Calculations on substitutional Si on the Ga site complexed with a vacant Zn site in InGaZnO4 (space group P2/m, No. 10) (Ga and Zn ordered in rows, charge 0, spin 1/2, about C1 symmetry, nucleus: Zn with 4 O at 1.97 to 1.99 Å, 1.99 Å from the atom with the most spin) with DD-PBE0 on HSE06 geometries (remark: this charge is never the stable one) yield a quadrupole coupling constant of ⁶⁷Zn of 10.6 MHz and a Voronoi spin population of the atom of 0.001 electrons. Calculations on substitutional C on the O site in wurtzite ZnO (space group P6_3mc, No. 186) (charge +1, spin 3/2, about C3v symmetry, nucleus: Zn with 3 O at 1.93 Å and 1 C at 2.17 Å, 2.17 Å from the atom with the most spin) with r2SCAN on HSE06 geometries (remark: this charge is never the stable one) yield a quadrupole coupling constant of ⁶⁷Zn of 34.7 MHz and a Voronoi spin population of the atom of 0.107 electrons.